{"formula": "RhNiCu2Al4 intermetallic", "sg": "#38", "case": "neutral rhodium vacancy, 32-site supercell, all Δμ = 0 relative to the elemental phases", "xc": "PBEsol", "formation energy [eV]": 2.05}
{"formula": "Ba8Sr6Ir intermetallic", "sg": "#148", "case": "rubidium-on-barium substitution (12-fold site), 1 out of 16", "xc": "HSE06", "density of states within about 0.4 eV of the Fermi level [states/eV per atom]": 1.012}
{"formula": "NbRhNi", "sg": "Amm2", "xc": "LDA", "density of states within about 0.4 eV of the Fermi level [states/eV per atom]": 0.708}
{"formula": "CrB-type tantalum monoboride", "case": "niobium-on-tantalum substitution, 1 out of 14", "xc": "BLYP", "remark": "doubtful: it includes the strain energy of another functional's geometry", "substitution energy [eV]": 0.04}
{"formula": "magnesium copper nickel oxide Mg5CuNi2O8", "sg": "#123", "case": "neutral nickel vacancy (site 1 of 2), calculated in a cell of 32 atoms", "xc": "r2SCAN", "density of states within about 0.4 eV of the Fermi level [states/eV per atom]": 0.121, "largest spin moment on one atom [μB]": 1.670}
{"formula": "cerium nickel boride CeNiB4", "sg": "#139", "case": "neutral nickel-on-boron antisite (3-fold site), 24-site supercell, all Δμ = 0 relative to the elemental phases", "xc": "HSE06", "remark": "doubtful: it includes the strain energy of another functional's geometry", "formation energy [eV]": 1.71}
{"formula": "MgPt5Pd2 intermetallic", "sg": "#12", "case": "nickel-on-palladium substitution, 1 out of 8", "xc": "HSE12s", "remark": "doubtful: the run may have ended in a false, metastable or unconverged electronic or spin state", "density of states within about 0.4 eV of the Fermi level [states/eV per atom]": 0.653}
{"formula": "SrMgPd2Ga", "sg": "I-4m2", "case": "(100) surface, 8.4 Å film", "xc": "LDA", "remark": "doubtful: it includes the strain energy of another functional's geometry", "surface energy [J/m²]": 1.08}
{"formula": "magnesium lanthanum tin oxide MgLa2SnO6", "sg": "#148", "case": "(11-20) face, 11.4 Å thick", "xc": "PBEsol", "surface energy [J/m²]": 1.10}
{"formula": "Ni2CuTeS5", "sg": "Cm", "xc": "rVV10", "remark": "doubtful: the cell and its end members may not have kept one structure", "energy of mixing from Ni2CuTe6 and Ni2CuS6 in the C2/m structure [meV/atom]": 42.19}
{"formula": "In3GaTe10", "sg": "Cm", "xc": "rev-vdW-DF2", "remark": "doubtful", "hole mass (harmonic mean over directions) [m_e]": 0.419}
{"formula": "BaMgCu", "sg": "P4/nmm", "case": "(100) surface, 10.8 Å film", "xc": "SG4", "remark": "doubtful: it includes the strain energy of another functional's geometry", "surface energy [J/m²]": 0.69}
{"formula": "barium palladium sulfide BaPdS2", "sg": "#63", "xc": "PET-OMat-S+D3(BJ) (machine-learned potential)", "bulk modulus [GPa]": 46}
{"formula": "V6CrOs5", "sg": "Immm", "xc": "HSE06", "density of states within about 0.4 eV of the Fermi level [states/eV per atom]": 0.789}
{"formula": "stannite Cu2CdSiTe4", "sg": "I-42m", "case": "(100) surface, 12.2 Å film", "xc": "r2SCAN", "ionization energy [eV]": 5.39}
{"formula": "rhombohedral barium bismuthate", "sg": "#148", "case": "sodium-on-barium substitution, 1 out of 6", "xc": "PBEsol", "substitution energy [eV]": 3.61}